DFT results

C14 MoBe2 in P63/mmc by DFT-r2SCAN (remark: without LO-TO splitting) -> highest Γ-point phonon frequency 694 cm-1
ZnMoN2 in P63/mmc by DFT-r2SCAN -> square root of the per-axis mean-square displacement (MSD) of Zn at 298 K 0.078 Å, square root of the per-axis mean-square displacement (MSD) of Mo at 298 K 0.044 Å, square root of the per-axis mean-square displacement (MSD) of N at 298 K 0.062 Å
MgSnB2O6 in #148, at 300 kelvin by DFT-r2SCAN -> grain-interior phonon thermal conductivity parallel to a at 100 nm grain size 10 W m⁻¹ K⁻¹, lattice contribution to the thermal conductivity along b within one grain of size 100 nm 10 W m⁻¹ K⁻¹, single-grain lattice thermal conductivity κ_l (c axis, 100 nm grain) 6.5 W m⁻¹ K⁻¹
MoCaSr2O6 in #59 by DFT-r2SCAN (remark: has imaginary modes) -> high-frequency dielectric constant 4.19, optical refractive index 2.05, Δn 0.063, below-bandgap Fresnel reflectance 0.118, high-frequency polarizability α_∞ 17.5 Å³ per formula unit, ω_LO,max 846 cm-1